Simulation summary

DFT-PBE gives RuNiGeSi (Pm) (remark: doubtful) an electronic density of states near the Fermi level (within about 0.2 eV) of 0.254 states/eV per atom. DFT (LDA) gives ordered W<sub>0.5</sub>Mo<sub>0.5</sub>Co (Cmmm) (on the lattice of TaMoCo2) an electronic density of states near the Fermi level (within about 0.2 eV) of 0.723 states/eV per atom, an average electron speed at the Fermi level of 4.232 10⁵ m/s and a maximum site-projected spin moment of 0.000 μ_B.